{"compound": "monoclinic TlC2O2", "space_group": "C2/m", "method": "r2SCAN", "ΔEf [eV per atom]": -0.63}
{"compound": "monoclinic LuSc(BO3)2", "space_group": "P21/c", "method": "r2SCAN", "ΔEf [eV per atom]": -3.29}